| crystal | case | method | remark | result |
|---|---|---|---|---|
| 2,2,6,6-tetramethyl-3,5-heptanedione (enol) adsorbed on bare β-Mo2N(001) | intact molecule, surface coverage 0.69 nm^-2 | r2SCAN+rVV10 | the surface is metastable, as it has a lower form | net QTAIM charge of the adsorbate -1.28 e; adsorbate-induced work function change -0.42 eV |
| SiH<sub>2</sub> adsorbed on the Si-terminated Mo<sub>3</sub>Si(110) surface | - | rev-vdW-DF2 | - | net atoms-in-molecules (AIM) charge of the adsorbate -0.19 e; work function change upon adsorption at one adsorbate per 1.35 nm² -0.09 eV; top harmonic vibrational frequency of the adsorbed species 2125 cm⁻¹ |
| AlCl₂ on Cu(111) | - | rev-vdW-DF2 | - | net atoms-in-molecules (AIM) charge of the adsorbate 0.37 e; work function change upon adsorption at one adsorbate per 0.9 nm² 0.51 eV; top harmonic vibrational frequency of the adsorbed species 520 cm⁻¹ |
| hexafluoroacetylacetone (enol) adsorbed on amorphous Si2N2O with 1.7 NH2, 3.4 OH and 3.4 NH per nm² | coverage 0.85 per nm², intact | r2SCAN+rVV10 | one small patch, and a learned potential made the glass; the surface is metastable, as it has a lower form; at best metastable, as a reacted form is lower in r2SCAN+rVV10 | net QTAIM charge of the adsorbate -0.51 e; adsorption-induced vacuum level shift 0.31 eV |